DFT results

HgPbSSe (No. 160) | revPBE | calculated lowest direct bandgap 0.862 eV
ordered MgSe<sub>0.25</sub>Te<sub>0.75</sub> (No. 115), (100) in-plane biaxial strain of +0.75% | TPSS | calculated lowest direct bandgap 2.296 eV
Ti<sub>3</sub>Ta<sub>2</sub>Ru<sub>4</sub>Cu (No. 99) | DFT-PBEsol | volume per atom 14.6 Å3/atom
Ni (I4/mmm) | DFT-PBE (remark: doubtful) | DOS near E<sub>F</sub> (about ±0.4 eV) 2.147 states/eV per atom
As<sub>3</sub>Sb (No. 6) | DFT-PBEsol | volume per atom 23.3 Å3/atom
WSeTe, isolated sheet, uniaxial strain of +1.5% parallel to the shortest primitive vector | DFT (r2SCAN) | vacuum work function 4.81 eV
cubic HfO<sub>2</sub> (No. 225) | DFT (r2SCAN) | E<sub>form</sub> -3.84 eV per atom [observed: HfO2 (phase not stated): formation enthalpy -271.5 kcal/mol (298 K)]
VTaO<sub>4</sub> (No. 115) | PET-OMat-S (machine-learned potential) | volume per atom 10.3 Å3/atom
ordered Cd<sub>0.75</sub>Zn<sub>0.25</sub>S<sub>0.25</sub>Se<sub>0.75</sub> (No. 6), biaxially strained by +2.4% in the (001) plane, cell otherwise fixed | DFT-PBE | average nearest-neighbor distance ⟨d<sub>NN</sub>⟩ 2.572 Å | shortest Zn nearest-neighbour distance 2.399 Å | maximum first-shell bond length around zinc 2.599 Å
SrPbTi<sub>2</sub>O<sub>6</sub> (No. 123), -3% [001] uniaxial strain | DFT-PBE | unit-cell parameter a 3.985 Å | unit-cell edge length c 7.673 Å | theoretical density 6.630 g/cm³ | average nearest-neighbor distance ⟨d<sub>NN</sub>⟩ 2.116 Å | shortest Pb nearest-neighbour distance 2.792 Å | maximum first-shell bond length around lead 2.818 Å
NaTl-type LiCd (No. 227) | DFT (LDA) | DOS near E<sub>F</sub> (about ±0.2 eV) 0.309 states/eV per atom | average Fermi velocity 10.70 10⁵ m/s
WMoSe3Te (P3m1) | PBE+D3(BJ) | hole effective mass (harmonic mean over directions) 1.073 m_e
ordered YSc<sub>0.5</sub>In<sub>0.5</sub>N<sub>2</sub> (No. 160), (11-20) in-plane biaxial strain of +1% | DFT-PBE | hole effective mass (harmonic mean over directions) 0.443 m_e | E<sub>strain</sub> 2.779 meV/atom | ⟨σ<sub>∥</sub>⟩ (tension positive) 3.399 GPa
ZrMn<sub>6</sub>Al<sub>3</sub>As<sub>3</sub> (No. 187), (0001) in-plane biaxial strain of +1.5% | PET-OMat-S (machine-learned potential) | volume per atom 14.6 Å3/atom
NbPO<sub>5</sub> (No. 9), at the lattice parameters of NbSbO<sub>5</sub> | optB88-vdW | m<sub>e</sub>* 0.76 m_e
BaMn<sub>2</sub>SnO<sub>6</sub> (No. 123), pressurized to 3 GPa | DFT-PBEsol | volume change -1.621 %